Calculated properties

ZrFe3 (R-3m) by r²SCAN → volume 14.3 Å³ per atom
ScO2 (C2/m, no. 12) by HSE06, on the structure from r2SCAN → electronic permittivity in HSE06 4.09
ScInTe3 (R3m, no. 160), temperature: 600, bands: hse06, carriers: electrons, doping: 19 by AMSET without the carriers' screening of phonons (r2SCAN's bands fitted to HSE06's, with spin-orbit coupling) → mobility of electrons at 600 K by AMSET 30 cm²/(V s), mobility of electrons at 600 K by AMSET along the second-best axis 32 cm²/(V s), share of polar phonons in the pure crystal's scattering of electrons at 600 K 92 %, rate at which polar phonons scatter electrons in the pure crystal at 600 K 109.7 per ps, mobility with 10¹⁹ electrons per cm³ at 600 K by AMSET 27 cm²/(V s), conductivity with 10¹⁹ electrons per cm³ at 600 K by AMSET 43 S/cm
ZnPo (F-43m, no. 216) by r²SCAN → lattice thermal conductivity along a at 300 K by the Boltzmann equation in r2SCAN 10.38 W/(m K), lattice thermal conductivity along b at 300 K by the Boltzmann equation in r2SCAN 10.38 W/(m K), lattice thermal conductivity along c at 300 K by the Boltzmann equation in r2SCAN 10.38 W/(m K), free path beyond which half of the heat is carried at 300 K by the Boltzmann equation in r2SCAN 218.2 nm, mean lattice thermal conductivity with one isotope of each element at 300 K by the Boltzmann equation in r2SCAN 10.53 W/(m K), share of the heat-carrying phonons' scattering that is by four-phonon collisions at 300 K by the Boltzmann equation in r2SCAN 36.4 %
ordered Ge0.5Si0.5S2 (I-4, no. 82) by r2SCANh → net magnetic moment 0.00 μB per atom
monoclinic ZrO2 (P21/c, no. 14) by HSE06 → birefringence at 248 nm on HSE06's bands 0.149, refractive index at 248 nm on HSE06's bands 2.38
Th2S3-type Ti2O3 by r²SCAN → density 5.31 g/cm³, energy above competing phases -19 meV/atom, cohesive energy 6.73 eV/atom [lab value: Ti2O3 (R-3c): cohesive energy = 6.666 eV per atom; Ti2O3 (corundum, R-3c): density = 4.574 g/cm³ (298 K, X-ray diffraction)]
ordered ZnTe0.25Se0.75 (I-42m, no. 121) by r2SCAN+rVV10 → density 5.47 g/cm³, cohesive energy 2.91 eV/atom
Zr4CuGa (P4/mcc, no. 124) by r²SCAN (remark: the magnetic order is undecided) → largest atomic moment 0.10 μB, magnetisation 0.09 T, size of the spin polarisation at Fermi level 3 %, lead of parallel spins over the best other order 3 meV per magnetic atom
ordered Cd0.25Zn0.75S (P-43m, no. 215), bands: hse06, direction: fastest, kelvin: 300, field: 100, length: 50, screening: 0.078, alpha: 0.55, deformation: 1.5 by ensemble Monte Carlo (on r2SCAN's valleys corrected by HSE06, with an input set by hand) (remark: with an input chosen by hand) → maximum drift velocity of electrons 1.87 10⁷ cm/s, field at which electrons reach 90% of their maximum velocity 61 kV/cm, field at the electrons' peak velocity 79 kV/cm, fall of the electrons' velocity between the field of its maximum and twice that field 35 %, drift velocity of electrons at 100 kV/cm 1.72 10⁷ cm/s, mean energy of electrons at 100 kV/cm 0.702 eV
inverse Heusler Fe2RhGe by phonons alone in PBEsol, with the spins held in order, at 300 K → phonon-limited mean free path of electrons at 300 K 9.9 nm, phonon-limited resistivity at 300 K 18.54 μΩ cm
Sc2Hf3Ge4 (30-2) (P21/c, no. 14) by r²SCAN → surface energy 1.67 J/m²